Simulation summary

crystal & system & theory & remark & result \\
\hline
amorphous indium aluminum oxide (In:Al = 2:1 in atomic ratio) with interstitial hydrogen & 12 sites able to capture electrons sampled, E$_F$ − E$_{CBM}$ = 0 & HSE06 (relaxed in HSE06) & a learned potential made the glass; not checked against measurements & sites stable in the +1 charge state, as a share of all sites 100 % \\
an O vacancy holding one H in amorphous In-Mg oxide (In:Mg = 5:1) & 6 sampled sites that can trap electrons, Fermi level at the conduction band minimum & HSE06 (relaxed in HSE06) & a learned potential made the glass; not checked against measurements & sites stable in the +1 charge state, as a share of all sites 100 % \\
substitutional H on an O site in amorphous In-Ga-Sn-Zn oxide, In:Ga:Sn:Zn = 2:1:1:2 & 12 sites able to capture electrons sampled, E$_F$ − E$_{CBM}$ = 0 & HISS & a learned potential made the glass; not checked against measurements & sites stable in the +1 charge state, as a share of all sites 92 %; sites stable in the -1 charge state, as a share of all sites 8 % \\